Computed values

| Compound | System | Functional | Remark | Charge state stable throughout the band gap of GaN [e] |
|---|---|---|---|---|
| C on N's site with added H near the interface of Al2O3 on GaN(0001) | 6.1 Å deep in GaN, interface 2, N-face (000-1) GaN/Al2O3 | DFT-HSE06 | one site in one model; shallow levels aren't counted | 0.00 |
| an N dangling bond (backed by three Ga) with added H near the interface of Si3N4 on GaN(1-100) | 1.1 Å into the GaN from interface 2 | DFT-r2SCAN | one site in one model; shallow levels aren't counted; a lower structure may be missing | 0.00 |